Calculated properties

r²SCAN+rVV10 predicts that trigonal Ba3Ge5Si in No. 157 has a ΔEf of -0.6 eV per atom.
DFT-r2SCAN gives Heusler MgNi2In in No. 225 a ΔEf of -0.2 eV per atom.
DFT-r2SCAN gives rhombohedral PbMg3Ti4O12 in No. 148 a ΔEf of -3.1 eV per atom.
r²SCANh gives monoclinic Si16C15O in No. 6 a ΔEf of -0.3 eV per atom.
r²SCAN+rVV10 predicts that tetragonal NaHf4Cu2Si4As2Te2Cl in No. 139 has a ΔEf of -0.9 eV per atom.
DFT-r2SCAN predicts that hexagonal Nb5Ge3B in No. 193 has a ΔEf of -0.6 eV per atom.
vdW-DF3-opt2 gives Pb3Ta2S4 in R-3m a ΔEf of -0.8 eV per atom.
DFT-r2SCAN predicts that monoclinic KBa3MgTa3N8 in No. 14 has a ΔEf of -1.2 eV per atom.
r²SCAN+rVV10 predicts that monoclinic CoRuSbTe3 in No. 4 has a ΔEf of -0.2 eV per atom.
DFT-r2SCAN predicts that Y6Ni2Sn in Immm has a ΔEf of -0.4 eV per atom.
DFT-r2SCAN gives orthorhombic CeSiO in No. 63 a ΔEf of -2.2 eV per atom.
DFT-r2SCAN predicts that rhombohedral Tl3TeO3F3 in No. 160 has a ΔEf of -1.5 eV per atom.
DFT-r2SCAN predicts that orthorhombic Cs5Ge3 in No. 38 has a ΔEf of -0.1 eV per atom.
r²SCAN+rVV10 gives tetragonal Lu2Pd in No. 139 a ΔEf of -0.6 eV per atom.
DFT-HSE06 gives tetragonal HfGeO4 in No. 141 a ΔEf of -2.7 eV per atom.
DFT-r2SCAN predicts that Mn4Ge3Si in R3 has a ΔEf of -0.1 eV per atom.
r²SCAN+U predicts that triclinic La7Ni8InO16(O2)8 in No. 1 has a ΔEf of -1.8 eV per atom.
DFT-r2SCAN gives triclinic BaBiO3 in No. 2 a ΔEf of -1.9 eV per atom.
r²SCAN+rVV10 predicts that monoclinic Cs2As6Te in No. 8 has a ΔEf of -0.3 eV per atom.
r²SCANh gives vysotskite (PdS) a ΔEf of -0.5 eV per atom. Experiment gives it a formation enthalpy of -18 kcal/mol (298 K).
DFT-r2SCAN predicts that monoclinic LaTiF7 in No. 4 has a ΔEf of -4.0 eV per atom.
r²SCAN+U gives orthorhombic Ba16LaCu7TaTe7O48 in No. 65 a ΔEf of -2.2 eV per atom.
DFT-r2SCAN predicts that cubic Sc3HfN4 in No. 221 has a ΔEf of -2.2 eV per atom.
r²SCAN+rVV10 predicts that trigonal Na2(BH4)Cl in No. 164 has a ΔEf of -0.8 eV per atom.